DFT results

compound; space group; system; theory; remark; result
α-aluminum(III) oxide; R-3c, rhombohedral; cadmium on the aluminum site, charge +1, spin 1, about C3 symmetry, nucleus: O with 4 Al at 1.86 to 1.98 Å, 2.6 Å from the atom with the most spin, mean of 3 alike; r2SCAN on HSE06 geometries; in a test radical the isotropic part was over 25% off the all-electron value; "a_iso(¹⁷O) -3.51 MHz; A_dip(¹⁷O) (A∥ = A_iso + 2A_dip) -3.71 MHz"
monoclinic hafnium(IV) oxide; P2_1/c, monoclinic; defect pair of aluminum on the hafnium site and titanium on the hafnium site, charge 0, spin 1/2, about C1 symmetry, nucleus: O with 3 Hf at 2.02 to 2.16 Å, 2.97 Å from the atom with the most spin; r2SCAN on HSE06 geometries; "a lower, rearranged state exists; in a test radical the isotropic part was over 25% off the all-electron value"; "a_iso(¹⁷O) -4.44 MHz; A_dip(¹⁷O) (A∥ = A_iso + 2A_dip) -4.72 MHz"
monoclinic ZrO2; P21/c; Nb on Zr's site next to interstitial F, charge -1, spin 1/2, about C1 symmetry, nucleus: O with 1 Nb at 1.99 Å and 2 Zr at 2.07 to 2.08 Å, 1.99 Å from the atom with the most spin; DD-PBE0 on HSE06 geometries; -; "a_iso(¹⁷O) 3.77 MHz; A_dip(¹⁷O) (A∥ = A_iso + 2A_dip) -3.87 MHz; e²qQ/h for ¹⁷O 2.15 MHz; Voronoi spin population of the atom 0.034 electrons"